SrAlGa4 [P6/mmm] / DFT-PBEsol / energy of formation: -0.29 eV/atom
AlLaPtAu [R3m] / PET-MAD-S 1.6 (machine-learned potential) / energy of formation: -1.02 eV/atom
CaAl2Si2-type BaMg₂As₂ / DFT-r2SCAN / energy of formation: -1.16 eV/atom
CoInSn₄ [P4/mmm] / DFT-r2SCAN / energy of formation: 0.14 eV/atom